| Crystal | Symmetry | Method | Remark | Hole effective mass m_h* harmonically averaged over directions [m_e] |
|---|---|---|---|---|
| Mg2CdCaTe4 | Cm | SCAN | doubtful | 0.663 |